DFT results

With transition-state theory on ωB97M(2)//PBE0-D3(BJ), we obtain for the gas-phase reaction SnEtCl3 → SnHCl3 + C2H4 (remark: not checked against measurements) a log10 of the high-pressure-limit unimolecular rate constant k∞ in s⁻¹ at 200 °C of -22.9, a log10 of the high-pressure-limit unimolecular rate constant k∞ in s⁻¹ at 300 °C of -16.6 and a log10 of the high-pressure-limit unimolecular rate constant k∞ in s⁻¹ at 400 °C of -12.2.
Calculations on the decomposition Rh(CH2CHCH2)* → Rh(CH2CHCH)* + H* over MnP-structured RhSi (011), Si termination, axes b < a < c with harmonic transition-state theory on rev-vdW-DF2 (remark: this method missed its lab check on barriers; the barrier may be too low, as DFT didn't follow the whole path) yield a log10 k_fwd (s⁻¹) at 200 °C of 1.1, a log10 k_fwd (s⁻¹) at 300 °C of 3.1, a log10 k_fwd (s⁻¹) at 400 °C of 4.5 and a log10 of the reverse reaction rate per site in s⁻¹ at unit coverages and 300 °C of 8.5.
With r²SCAN-D4/SMD//B3LYP-D4, we obtain for the splitting of Ge(OH)3-H at the Ge-H bond by F⁻ under aqueous conditions (3 further explicit waters, etchant at 1 mol/L, an alternative to the lowest path found, associative path) (remark: this method missed its lab check; ωB97M-V's barriers for Ge and SiGe are far above those from measured etch rates) a maximum Gibbs energy rise from the reactants or any minimum to a later transition state at 25 °C of 129.3 kJ mol⁻¹.
With HSE06-D3(BJ)//r²SCAN+rVV10, we obtain for the reaction Mg(C5H5)2(g) + H* → MgC5H5* + C5H6(g) (exchange with a surface group; the molecule's C atom bonds to the surface group's H atom, and the rest of the molecule stays on the surface) at a surface Ga atom on H-covered Al0.25Ga0.75N(0001) (H on three top atoms in four, 1.04 nm² cell) (remark: not checked against measurements; a higher saddle may lie on the way; a lower path may exist; one random arrangement of the alloy; other bonds change too) an overall barrier height, largest energy difference between any state and a later, higher one, counting desorption of 1.73 eV.